PBEsol predicts that adsorbed atomic C on the (110) surface of W in Im-3m (unreconstructed, with the step along [1-11], on the vicinal (5 4 -1) surface with terraces 11.6 Å wide, one C per 8.2 Å of step) (remark: the same calculation in r2SCAN+rVV10 missed its lab check) has an energetic preference for the best step site over the best terrace site (positive for accumulation at steps) of -0.15 eV, a ΔE_step per unit step length (C, terrace → step) of 19 meV/Å, a log10 of the step-to-terrace site occupancy ratio (most stable site of each, dilute Boltzmann estimate at 25 °C) of -2.6, a log10 of the step-to-terrace site occupancy ratio (most stable site of each, dilute Boltzmann estimate at 200 °C) of -1.6 and a log10 of the step-to-terrace site occupancy ratio (most stable site of each, dilute Boltzmann estimate at 400 °C) of -1.1.
RPBE on rescaled PBEsol geometries predicts that tin as a solute on the (111) face of iridium in Fm-3m, No. 225 (tin coverage of one atom per 8.1 Å of step, on unreconstructed vicinal (332) with terraces of width 12.5 Å and close-packed B steps exposing triangular microfacets) (remark: the same calculation in r2SCAN+rVV10 missed its lab check) has an energetic preference for the best step site over the best terrace site (positive for accumulation at steps) of 0.56 eV, a ΔE_step per unit step length (Sn, terrace → step) of -68 meV/Å, a log10 of the step-to-terrace site occupancy ratio (most stable site of each, dilute Boltzmann estimate at 25 °C) of 9.4, a log10 of the step-to-terrace site occupancy ratio (most stable site of each, dilute Boltzmann estimate at 200 °C) of 6.0 and a log10 of the step-to-terrace site occupancy ratio (most stable site of each, dilute Boltzmann estimate at 400 °C) of 4.2.
PBEsol predicts that atomic Si_ads on the (0001) face of ruthenium in P6_3/mmc, No. 194 (close-packed B step with a triangular microfacet, on unreconstructed stepped (01-19) with terraces averaging 10.5 Å wide between alternating A- and B-type steps, one Si every 8.1 Å along the step) (remark: the same calculation in r2SCAN+rVV10 missed its lab check) has an energetic preference for the best step site over the best terrace site (positive for accumulation at steps) of 0.83 eV, a ΔE_step per unit step length (Si, terrace → step) of -103 meV/Å, a log10 of the step-to-terrace site occupancy ratio (most stable site of each, dilute Boltzmann estimate at 25 °C) of 14.0, a log10 of the step-to-terrace site occupancy ratio (most stable site of each, dilute Boltzmann estimate at 200 °C) of 8.8 and a log10 of the step-to-terrace site occupancy ratio (most stable site of each, dilute Boltzmann estimate at 400 °C) of 6.2.
RPBE on rescaled PBEsol geometries predicts that atomic H_ads on the (110) face of nickel monoaluminide in Pm-3m, No. 221 ((5 4 -1) vicinal without reconstruction, 10.5 Å wide terraces separated by steps running along [1-11], H–H spacing 9.9 Å parallel to the steps) (remark: the same calculation in r2SCAN+rVV10 missed its lab check) has an energetic preference for the best step site over the best terrace site (positive for accumulation at steps) of 0.13 eV, a ΔE_step per unit step length (H, terrace → step) of -12 meV/Å, a log10 of the step-to-terrace site occupancy ratio (most stable site of each, dilute Boltzmann estimate at 25 °C) of 2.1, a log10 of the step-to-terrace site occupancy ratio (most stable site of each, dilute Boltzmann estimate at 200 °C) of 1.3 and a log10 of the step-to-terrace site occupancy ratio (most stable site of each, dilute Boltzmann estimate at 400 °C) of 0.9.
PBEsol gives atomic Cl_ads on the (111) face of rhodium in Fm-3m, No. 225 (chlorine coverage of one atom per 8.0 Å of step, on unreconstructed vicinal (332) with terraces of width 12.3 Å and close-packed B steps exposing triangular microfacets) (remark: the same calculation in r2SCAN+rVV10 missed its lab check) an energetic preference for the best step site over the best terrace site (positive for accumulation at steps) of 0.19 eV, a ΔE_step per unit step length (Cl, terrace → step) of -24 meV/Å, a log10 of the step-to-terrace site occupancy ratio (most stable site of each, dilute Boltzmann estimate at 25 °C) of 3.3, a log10 of the step-to-terrace site occupancy ratio (most stable site of each, dilute Boltzmann estimate at 200 °C) of 2.1 and a log10 of the step-to-terrace site occupancy ratio (most stable site of each, dilute Boltzmann estimate at 400 °C) of 1.5.